Simulation summary

According to r2SCAN, an O atom (bonded to 3 In and 1 Ga; 3.85 Å from the defect) at an O vacancy holding one H (charge -1; as H on metal; the missing O was bonded to 1 In, 1 Ga and 2 Zn; nearest metals Zn at 1.8 Å, In at 2.0 Å, Ga at 2.2 Å, Zn at 2.3 Å and In at 3.4 Å) in amorphous InGaZnO4 (cooled at 270 K/ps) (remark: such values missed their lab check; a learned potential made the glass; it may ionize in a larger cell; metals trap two of the electrons, and in HSE06 such forms are almost never as stable as charge +1; includes a lasting rearrangement of the glass; the sign means little, as η is near 1) has a C_Q(¹⁷O) of 2.73 MHz and an asymmetry ηQ of the quadrupole coupling tensor of 0.92.